First-principles data

Within HSE06, Pb substituting for In (next to 4 As) in In6As5Sb (C2) (1 in 24) (remark: doubtful: it includes the strain energy of another functional's geometry) is found to have a ΔE_sub of 1.17 eV.
Within BEEF-vdW, the (101) surface of Zr4AuGa (P4/mcc) (8.4 Å film) is found to have a density of electronic states g(E) within roughly 0.2 eV on either side of the Fermi level of 1.109 states/eV per atom.
BeCd2Hg2S5 (P1) was studied in PBEsol, where its formation energy equals -0.52 eV per atom.
Within PET-OMat-S (machine-learned potential), a (110) slab of tetragonal Al2Sc3Zn (P4/mmm) (4.6 Å thick film) (remark: doubtful: the cells may differ in a second way, such as a distortion that only some of them made, so their differences needn't come from the stated change) is found to have an E_surf of 1.20 J m-2.
A (10-10) slab of hexagonal Rh2SnY (P6_3/mmc) (7.7 Å thick film) was studied in r²SCAN+D3(BJ), where its E_surf equals 2.02 J m-2.
A (110) slab of cubic CoPtZn2 (Fm-3m) (8.3 Å thick film) was studied in HSE06, where its magnetic moment equals 0.43 μ_B/atom.
Within r2SCAN, a neutral germanium-on-silicon antisite defect in monoclinic Ge7Si2Sn3 (C2) (36-atom host supercell, chemical potentials taken from the elemental phases) is found to have an E_f of -0.11 eV.
Within r2SCAN, P substituting for Se (site 7 of 8) in Mg3Cd2Zn3Se8 (Pm) (1 in 16) (remark: doubtful: the moment doesn't fit the electron count, so bands are partly filled on this k-mesh) is found to have a computed max. energy gap near E_F of 1.519 eV and a computed energy gap between occupied and unoccupied states of 0.000 eV.
Within r2SCAN, a cadmium-for-gallium substitution in rhombohedral Cr3GaN (R-3m) (1/7 substitution) is found to have a density of electronic states g(E) within roughly 0.4 eV on either side of the Fermi level of 0.940 states/eV per atom.
A titanium-for-zirconium substitution in orthorhombic Ir3PtSi4Zr2 (C222) (1/6 substitution) was studied in r2SCAN, where its density of electronic states g(E) within roughly 0.4 eV on either side of the Fermi level equals 0.379 states/eV per atom.
hexagonal CuGe2Mg3Y3 (P-62m) was studied in MS-PBEl (remark: doubtful: it includes the strain energy of another functional's geometry), where its formation energy equals -0.61 eV per atom.
Within r2SCAN, a neutral vacancy on the germanium sublattice (site 1 of 5) in monoclinic Ge7Sn (C2/m) (Ge-rich limit, 32-atom supercell) is found to have an E_f of 2.26 eV.
A (110) slab of tetragonal MoNiTi4 (P4/mmm) (8.7 Å thick film) was studied in WC (remark: doubtful: it includes the strain energy of another functional's geometry), where its E_surf equals 2.15 J m-2.
tetragonal CoCu8 (I4/mmm) was studied in PBEsol, where its mass density equals 9.319 g cm⁻³, its mean NN distance equals 2.496 Å, its unit-cell edge length a equals 7.529 Å, its lattice constant c equals 3.566 Å and its average distance between Cu and its 12 nearest neighbours equals 2.515 Å.
Within HSE06, a neutral Y vacancy (site 1 of 2) in Y2VAsO8 (I-4m2) (36-atom cell, from the pure elements) (remark: doubtful: it includes the strain energy of another functional's geometry) is found to have an E_f of 17.29 eV.
A (100) slab of tetragonal AlBaGa3 (I4mm) (11.4 Å thick film) was studied in r²SCAN+SOC, where its computed band gap E_g equals 0.00 eV.
A (001) slab of tetragonal FePt2 (I4_1/amd) (11.5 Å thick film) was studied in HSE06 (remark: doubtful: the cells may be in different spin or electronic states, so their differences needn't come from the stated change), where its work function φ equals 4.90 eV.
Within PBEsol, orthorhombic BiNbTi2Zr4 (Amm2) is found to have a bulk modulus K of 108 GPa.
Within r²SCAN+rVV10, a scandium-for-antimony substitution in rhombohedral Sb2SnTe4 (R-3m) (1/8 substitution) is found to have a ΔE_sub of -3.18 eV.
Within PBEsol, a (11-20) slab of trigonal C2Ga2MoTa3 (P3m1) (7.7 Å thick film) is found to have a work function φ of 4.04 eV.
A 2D sheet of monoclinic Hf2S8SnTi (C2/m) (thickness 1 layer) was studied in r²SCAN+D3(BJ), where its hole conductivity effective mass (directional harmonic mean) equals 0.362 m_0.
Within r²SCAN+rVV10, tetragonal CaY2Zn2 (P4/mbm) is found to have a density of electronic states g(E) within roughly 0.2 eV on either side of the Fermi level of 1.045 states/eV per atom.
monoclinic CdI6Sn2 (C2/m) was studied in rVV10, where its formation energy equals -0.89 eV per atom.
Within HSE06, the (110) surface of TiNbV (P4/nmm) (8.9 Å film) (remark: doubtful: it includes the strain energy of another functional's geometry) is found to have an E_surf of 2.28 J m-2.
A bismuth-for-tin substitution in dolomite-type B2BaO6Sn (1/4 substitution) was studied in r²SCAN0, where its computed max. energy gap near E_F equals 3.399 eV, its computed energy gap between occupied and unoccupied states equals 2.041 eV, its M_tot per cell equals 1 Bohr magnetons and its largest local magnetic moment (spin contribution) equals 0.206 Bohr magnetons.
A (010) slab of orthorhombic thallium(I) triiodide (Pnma) (12.4 Å thick film) was studied in PBEsol, where its ionization energy equals 5.94 eV.
Within r2SCAN, a (11-20) slab of rhombohedral AsCuGeSe (R3m) (3.9 Å thick film) is found to have a CBM depth below vacuum of 4.20 eV.
tetragonal Br2Cl4PtTl2 (I4/mmm) was studied in PBEsol (remark: without LO-TO splitting), where its highest-frequency Γ mode without LO–TO splitting equals 336 cm⁻¹.
tetragonal Pd5Sc4Zr (P4/mmm) was studied in r²SCAN+SOC, where its density of electronic states g(E) within roughly 0.2 eV on either side of the Fermi level equals 0.735 states/eV per atom.
Within r²SCAN+D3(BJ), a 2D sheet of monoclinic Ga3In5Se6Te2 (Cm) (thickness 1 layer) is found to have an energy of cleavage of 0.25 J m-2.
A neutral Ru vacancy in NbRu2Cu (P4/mmm) (32-atom cell) was studied in HSEsol, where its density of electronic states g(E) within roughly 0.4 eV on either side of the Fermi level equals 0.616 states/eV per atom.
Within PBEsol, a lead-for-magnesium substitution (site 3 of 4) in monoclinic Mg4Pd5Sn6 (Cm) (1/12 substitution) is found to have a density of electronic states g(E) within roughly 0.4 eV on either side of the Fermi level of 0.392 states/eV per atom.